Computed values

crystal & system & method & remark & result \\
\hline
bare Co(0001) versus amorphous SiO2 with 4.1 OH per nm² & initial uptake of HfCl4 after the inhibitor aniline (100 Pa; a full layer wherever it stays), precursor at 10 Pa & transition-state theory on rev-vdW-DF2//r2SCAN+rVV10 (no better than guessing on published processes) & this method missed its lab check on sticking probabilities; first steps on ideal surfaces, not a film's selectivity; one patch of a glass that a learned potential made; the slab has a lower form; this approach missed its lab check on selectivity; uptake on Co(0001) may be too high & log10 of the uptake rate ratio of Co(0001) to SiO$_{2}$ at 150 °C 0.1; log10 of the uptake rate ratio of Co(0001) to SiO$_{2}$ at 250 °C 0.0; log10 of the uptake rate ratio of Co(0001) to SiO$_{2}$ at 350 °C 0.1 \\
gas-phase dissociative electron attachment e⁻ + RhCp(CO)(py) → RhCp(CO)⁻ + pyridine & py: pyridine & r2SCAN-D4//ωB97X-D3(BJ) & not checked against measurements & thermochemical reaction threshold ΔE(0 K) -0.02 eV \\
SiF adlayer on Si-terminated TaSi$_{2}$(10$\bar{1}$2) & cell cross-section 1.53 nm^2 & rev-vdW-DF2 & not checked against measurements; the surface itself rearranges & E$_{f}$/adsorbate (mean) at 11.8 per nm², gas references HF, SiH$_{4}$ and H$_{2}$ -1.28 eV; E$_{f}$/adsorbate (mean) at 13.1 per nm², gas references HF, SiH$_{4}$ and H$_{2}$ -1.17 eV \\
NH$_{2}$NH* → NH$_{2}$N* + H* on Mo(110) & - & optB88-vdW//rev-vdW-DF2 & the same calculation in rev-vdW-DF2 missed its lab check & E$_{a}$ from the adsorbed reactant 1.08 eV \\